Simulation summary

[r²SCAN+rVV10] Ti(0001) on ZnWO4(010) (wolframite structure) (remark: this method failed its lab check): work of separation = 3.35 J m⁻², work of adhesion (lesser of the work of separation and twice the metal surface energy) = 3.35 J m⁻², contact angle θ = 67 °
[r²SCAN+rVV10] Ti2AlN (0001) (P63/mmc)/InSe (0001) (R3m): d_min (film–substrate) = 2.45 angstrom, interface dipole potential = -0.19 eV
[r²SCAN+rVV10 with dielectric-dependent hybrid r²SCAN band edges] ZnSnP2 (110) (I-42d)/CdS (110) (F-43m) (remark: not checked against measurements): valence-band offset (film minus the substrate) = 1.27 eV, conduction-band offset (film minus the substrate) = 0.45 eV
[r²SCAN+rVV10] P42/nmc ZrO2(001) on F-43m AlP(100): d_min (film–substrate) = 1.77 angstrom, interface dipole potential = -1.62 eV
[r²SCAN+rVV10 with HSE06 band edges] single-layer h-BN on an Au (110) electrode: n-type Schottky barrier height = 3.089 eV, p-type Schottky barrier height = 2.532 eV
[r²SCAN+rVV10 with HSE06 band edges] CaF2 (111) (Fm-3m) contacted by Ti2C (111) (Fd-3m) (remark: this method failed a lab check: a barrier's change between two metals on one substrate): n-type Schottky barrier height = 1.99 eV, p-type Schottky barrier height = 7.50 eV
[r²SCAN+rVV10 with HSE06 band edges] KNbO3 (100) (Amm2) contacted by Dy (10-10) (P63/mmc) (remark: this method failed a lab check: a barrier's change between two metals on one substrate; 4f levels left out): n-type Schottky barrier height = 0.01 eV, p-type Schottky barrier height = 3.28 eV
[r²SCAN+rVV10 with HSE06 band edges] VS4 (11-1) (C2/c)/BaAgSb (11-20) (P63/mmc): valence-band offset (film minus the substrate) = -0.94 eV, conduction-band offset (film minus the substrate) = 0.26 eV
[r²SCAN+rVV10] Ag (001)/bixbyite-structured Y2O3 (110) stack: vertical distance across the interface = 2.37 angstrom
[r²SCAN+rVV10] FeSn (0001) (P6/mmm)/CdTe (111)B (F-43m): d_min (film–substrate) = 2.55 angstrom, interface dipole potential = -0.34 eV
[r²SCAN+rVV10 with HSE06 band edges] P6422 TaSi2(0001) on Pa-3 RuS2(100) (remark: this method failed a lab check: a barrier's change between two metals on one substrate): n-type Schottky barrier height = 0.07 eV, p-type Schottky barrier height = 1.68 eV
[r²SCAN+rVV10] SiO2 (001) (P41212)/Nb (100) (Im-3m) (remark: carriers leaked into the film; this method missed its lab check): out-of-plane ε∞ of the film = 2.25
[r²SCAN+rVV10] PtCoO2 (0001) (R-3m)/CoAl2O4 (111) (Fd-3m) (remark: this method failed a lab check: work of separation): work of separation = 2.08 J m⁻²
[r²SCAN with HSE06 band edges] GdSi on Si(001), with segregated Sb (remark: this method failed its lab check; 4f levels left out): n-type Schottky barrier height = 0.34 eV, p-type Schottky barrier height = 0.78 eV
[r²SCAN+rVV10] Ni3C (10-14) (R-3c)/Rh2P (110) (Fm-3m): work of separation = 3.66 J m⁻², d_min (film–substrate) = 2.04 angstrom, ΔΦ (film relative to the substrate) = -0.62 eV
[r²SCAN+rVV10 with HSE06 band edges] CaCl2 (010) (Pnnm)/HfZrO4 (110) (P-1) [baddeleyite (110)]: valence-band offset (film minus the substrate) = -1.49 eV, conduction-band offset (film minus the substrate) = 0.18 eV